DFT results

* Tl2FePd3S6 (space group P-3m1): r²SCAN in-plane electron effective mass m*_ab 1.4 m0, electron mass parallel to the c-axis 1.3 m0
* NaReCl6 (space group C2/m, No. 12): r2SCAN+rVV10 conduction-band effective mass at 3° from the c axis 4.6 m0, effective electron mass in the b direction 7.8 m0, m_e* at 3° from the (100) plane normal 20 m0
* CsCuHfS3 (space group Cmcm): r²SCAN conduction-band effective mass along a 0.27 m0, electron mass parallel to the c-axis 4.9 m0, effective electron mass in the b direction 35 m0
* Cs3B3O4(OH)4·2H2O (space group Cmc21): r²SCAN conduction-band effective mass along a 0.51 m0, electron mass parallel to the c-axis 0.55 m0, effective electron mass in the b direction 0.55 m0